First-principles data

compound  symmetry  system  theory  remark  result
Ir2Pt  Cmcm, #63  -  PBEsol  -  V/N 14.4 Å³/atom
IrCu2Al3  P4/mmm, #123  neutral Al-on-Cu antisite defect (Al_Cu), pure-element reservoirs, 24-atom supercell  PET-OMat-S (machine-learned potential)  -  formation energy E_f 1.18 eV
InGa3N2As2  R3m, #160  P substitutional on N (P_N) (next to 3 Ga and 1 In), 1 in every 8 substituted  BLYP  doubtful: it includes the strain energy of another functional's geometry  substitution energy -1.43 eV
Ba2OHI  C2/m, #12  -  PBEsol  -  B_0 28 GPa